Task: estimate the HSE12s result for CsNa2Bi intermetallic (Pmmn) (under uniaxial strain of -1.5% in the [010] direction).
Answer: theoretical Eg^dir 0.468 eV

Task: estimate the DFT-r2SCAN result for HfTiMoPt intermetallic (I4/mmm).
Answer: ΔHf -0.6 eV atom⁻¹

Task: estimate the DFT-r2SCAN result for magnesium cadmium zinc sulfide (Mg2Cd2ZnS5) (Imm2).
Answer: reciprocal of the direction-averaged inverse hole effective mass 0.598 mₑ

Q: What does MS2 give for gallium aluminum nitride (Ga2AlN3) (I-4m2) (ε_biax = -2.25% in the (110) plane)?
A: The V/N is 11 Å³ per atom.